Simulation summary

PET-OMat-S (machine-learned potential) predicts that HfZrN2 [P2/m] has a bulk modulus B0 of 244 GPa.
DFT-PBE gives N incorporated on the O sublattice (NO) (next to 1 W) in WMoO₆ [P4mm] (on 1 of 24 sublattice sites) a lattice parameter a of 5.329 Å, a unit-cell edge length c of 4.080 Å, an average distance from the dopant site to its nearest neighbor of 1.796 Å and a volume change per atom of -0.081 %.
GFN1-xTB (tight binding) predicts that Ga₃AlAs₃Sb [Pmm2] has an average volume per atom of 24.6 A^3/atom.
DFT-PBEsol predicts that the (101) surface plane of CuTh₂ [I4/mcm] (slab thickness = 11.1 Å) has a WF of 3.27 eV.